Simulation summary

Calculations on a substitutionally disordered alloy of CuInxB1−xSe2 (x = 0.375) [I-42d] with r2SCAN yield a mixing energy of 54.0 meV per atom, a solid-solution interaction parameter W of 0.922 eV per shared site, a calculated density of 5.76 g/cm3 and a (V − V_Vegard)/V_Vegard of 0.0 %. With r²SCAN+U, we obtain for a substitutionally disordered alloy of (VxRh1−x)2O3 (x = 0.75) [C2/c] a mixing energy of -2.2 meV per atom, a solid-solution interaction parameter W of -0.030 eV per shared site, a net spin moment m_s of 0.00 μB per atom, a calculated density of 5.71 g/cm3 and a (V − V_Vegard)/V_Vegard of -0.2 %.